Calculated properties

Fe5Co2Ni3 (P2/m) / PBEsol / formation energy 0.0 eV/atom
Nb2TaZr2N5 (Imm2, No. 44) / SCAN / density of states within about 0.4 eV of the Fermi level 0.374 states/eV per atom
Co5Ge2Si3 (C2/m) / PET-OMat-S (machine-learned potential) (remark: without LO-TO splitting) / highest zone-center phonon 353 cm-1
VB2 (vanadium diboride), (11-20) thin film, approximately 8 Å thick, with Mo on the outermost V sites / PBE / work function 5.1 eV
MoCuAl4 (I4/mmm) / SevenNet-l3i5 (machine-learned potential) / volume 18 Å³/atom
GaTaAs(001) (C2, No. 5), film thickness 18.0 Å / PBEsol / mean distance to the nearest neighbour 2.588 Å / distance between the film's outermost nuclei 16.43 Å / shortest distance between two atoms 2.535 Å
orthorhombic nickel monosilicide(100) (Pnma, No. 62), film thickness 5.1 Å / PBE / density of states within about 0.2 eV of the Fermi level 0.759 states/eV per atom
GeSi2O6 (C2), Bi substituting for Si, 1 in 8 / r2SCAN / net spin moment of the cell 1 μB / largest spin moment on one atom 0.301 μB